Calculated properties

PBE predicts that the vanadium tungsten boride VWB₄ [P6₃mc] (no spin) has a bulk modulus of 293 GPa.